First-principles data

Calculations on Y6CuBi2 [P31m] with DFT-PBEsol (remark: doubtful: two programs disagree under PBEsol) yield a density of states N(E) averaged over approximately EF ± 0.4 eV of 1.209 states/eV per atom.
Calculations on V4Cr3 [Cm] with DFT-PBEsol yield a mean atomic volume of 12 A^3/atom.
With DFT-r2SCAN, we obtain for ScAg5 [F-43m] a density of states N(E) averaged over approximately EF ± 0.4 eV of 0.539 states/eV per atom.
Calculations on a vanadium dopant on a ruthenium site in marcasite-type RuN2 (substitution level 1/8) with MS-PBEl yield a density of states N(E) averaged over approximately EF ± 0.4 eV of 0.411 states/eV per atom, a spin polarisation in the vicinity of the Fermi level of 6.76 %, a net spin magnetization integrated over the cell of 0.658 μ_B and a maximum local spin moment of 0.952 μ_B.
Calculations on La4Ag2O [I4/mmm] with MACE-MPA-0 (machine-learned potential) yield an E_f of -0.9 eV per atom.
Calculations on Ni substituting for Cu in Hf4CuP [P4/mcc] (1 in 4) with DFT-PBEsol yield a substitution energy E_sub of -0.6 eV.
Calculations on a V_{Pt} (q = 0) center in Sc3RuPt2 [P4/mmm] (24-site supercell) with MS-B86bl yield a density of states N(E) averaged over approximately EF ± 0.4 eV of 0.489 states/eV per atom.
With PBEsol+DMFT, we obtain for a (001) film of Pt2Cu (approximately 11 Å thick, with Pd on the outermost Pt sites) a largest local d moment surviving at long times in the paramagnet of 0.040 μ_B, a largest instantaneous d-electron local moment of 0.573 μ_B and a m*/m_band of 1.013.
Calculations on Pb2HgS3 [C2/m] with LAK yield a calculated min. direct gap of 1.540 eV.
With DFT (LDA), we obtain for Cd4Hg2SeSTe4 [C222] an incompressibility of 54 GPa.
Calculations on LuLi2Ag3 [P-3m1] with DFT-PBEsol (remark: doubtful: the cell and its end members may not have kept one structure) yield an enthalpy of mixing ΔH_mix from the C2/m end members LuAg5 and LuLi5 of -142.4 meV/atom.
Calculations on TlAlPo2 [I4/mcm] with DFT-PBEsol yield an incompressibility of 28 GPa.